- 4H-SiC (P63mc, No. 186), Si-site Ni (Ni_Si), 4H polytype, charge -2, spin 1, on the hexagonal site of Si, about C3v symmetry, nucleus: C with 3 Si at 1.81 Å and 1 Ni at 2.03 Å, 2.03 Å from the atom with the most spin: r2SCAN on HSE06 geometries (remark: in a test radical the isotropic part was over 25% off the all-electron value) ¹³C Fermi contact term a -0.45 MHz, ¹³C anisotropic hyperfine parameter b (A∥ = a + 2b) 0.54 MHz
- cubic diamond (C), substitutional Cu dopant (Cu_C), charge +1, spin 1, about C3v symmetry, nucleus: C with 4 C at 1.49 to 1.56 Å, 2.57 Å from the atom with the most spin, mean of 6 alike: HSE06 ¹³C Fermi contact term a -5.35 MHz, ¹³C anisotropic hyperfine parameter b (A∥ = a + 2b) 1.29 MHz, Voronoi spin population of the atom 0.011 electrons, s contribution to the site's PAW-sphere spin magnetisation -0.002 electrons
- wurtzite ZnO (P63mc, No. 186), O-site C (C_O), charge -1, spin 1/2, about C1 symmetry, nucleus: C with 4 Zn at 1.95 to 1.97 Å, part of the defect and with the most spin: HSE06 ¹³C Fermi contact term a 38.6 MHz, ¹³C anisotropic hyperfine parameter b (A∥ = a + 2b) 54.6 MHz, Voronoi spin population of the atom 0.628 electrons, s contribution to the site's PAW-sphere spin magnetisation 0.017 electrons, local p-channel spin population (PAW-sphere projection) 0.319 electrons
- beta-Si3N4, defect pair of N-site C and the N vacancy (C_N–V_N), charge +1, spin 1/2, on the N site with 3 Si at a mean 1.74 Å and the N site with 3 Si at a mean 1.74 Å, about C1 symmetry, nucleus: C with 3 Si at 1.82 to 1.85 Å, part of the defect and with the most spin: PBEsol on HSE06 geometries (remark: this charge is never the stable one) ¹³C Fermi contact term a 49.7 MHz, ¹³C anisotropic hyperfine parameter b (A∥ = a + 2b) 59.4 MHz, Voronoi spin population of the atom 0.696 electrons